First-principles data

When Va_Pd (q = 0) in NiAs-type PdTe (Pd-rich) is calculated with r²SCAN, the energy of formation with atoms fixed at their unrelaxed positions is 0.53 eV and the net magnetic moment change Δμ is 0.0 Bohr magnetons.
When Mo on Zn's site in wurtzite ZnO in P63mc is calculated with HSE, the (4+/3+) level relative to the valence band maximum is 0.55 eV and the (4+/3+) level's depth below the conduction band minimum is 1.97 eV.
When P_S in hexagonal MoS2 in P6_3/mmc, hexagonal is calculated with r2SCAN+rVV10 with HSE06 band edges (remark: The perfect crystal gains by a distortion that a defect or a carrier set off in another calculation, so it is probably unstable at 0 K, and these numbers are for the undistorted form), the (0/1-) level relative to the valence band maximum is 0.22 eV and the (0/1-) level's depth below the conduction band minimum is 1.52 eV.
When a vanadium antisite on the Cu site in sulvanite (Cu3VS4) is calculated with r2SCAN with HSE06 band edges, the number of unpaired electrons in the +1 charge state is 3, the number of unpaired electrons in the 0 charge state is 2 and the number of unpaired electrons in the -1 charge state is 1.
When Er_Ta in β-TaON is calculated with r2SCAN with HSE06 band edges, the zero-phonon line for electron capture in charge state +2 is 2.44 eV, the reorganization energy for electron capture by the q = +2 defect is 0.66 eV, the ⟨ħω⟩ (e⁻ capture, initial q = +2) is 91 meV, the lower limit on the Huang–Rhys factor for electron capture by a center of charge +2 is 7.2, the classical activation energy for non-radiative electron capture by a centre of charge +2 is 1.21 eV and the emission peak energy for radiative electron capture in charge state +2 is 1.78 eV.
We ran r2SCAN with HSE06 band edges on Si_As in chalcopyrite CdSiAs2 in I-42d, tetragonal and found that its emission bandwidth at room temperature for electron capture by a center of charge 0 is 0.20 eV.
When a (010)-oriented surface of orthorhombic Ca2ScGaTe5 in Cmc2_1, orthorhombic (Te-terminated, with Te beneath, from the bulk band edges) is calculated with HSE, the conduction band minimum below the vacuum level is 4.43 eV.
We ran r2SCAN with HSE06 band edges on N on O's site in thortveitite (Sc2Si2O7) in C2/m (site 4i at 0.39 0 0.72) (remark: further charges may be stable) and found that its zero-phonon line for electron capture in charge state 0 is 3.43 eV, its reorganization energy for electron capture by the q = 0 defect is 1.42 eV, its ⟨ħω⟩ (e⁻ capture, initial q = 0) is 73 meV, its lower limit on the Huang–Rhys factor for electron capture by a center of charge 0 is 19.6, its classical activation energy for non-radiative electron capture by a centre of charge 0 is 0.71 eV and its emission peak energy for radiative electron capture in charge state 0 is 2.01 eV.